| Crystal | Symmetry | measured | Functional | Remark | Formation energy from the elements [eV/atom] |
|---|---|---|---|---|---|
| orthorhombic Cu2GeSe3 | Imm2 | formation enthalpy -173.9 kJ/mol, or -0.3004 eV/atom (298 K, EMF) | DFT (r2SCAN) | - | -0.30 |
| ruthenium palladium platinum oxide RuPdPtO₆ | P312 | - | optB88-vdW | - | -0.76 |
| La₃In₂ intermetallic | Immm | - | DFT (PBEsol) | - | -0.44 |
| ZrTiNb2Mn8 | P3m1 | - | MACE-MPA-0 (machine-learned potential) | - | -0.24 |
| CrFe₅Ni₆ intermetallic | C2/m | - | DFT (PBEsol) | doubtful | -0.03 |
| Pb₃CdSeTe₃ | Amm2 | - | r2SCAN+rVV10 | - | -0.50 |
| FeB-type titanium monosilicide | - | formation enthalpy -39.2 kcal/mol, or -0.85 eV/atom (298 K) | vdW-DF-cx | doubtful: it includes the strain energy of another functional's geometry | -0.82 |
| calcium manganese gallium germanide Ca₃MnGa₃Ge₂ | P6̄2m | - | DFT (r2SCAN) | - | -0.51 |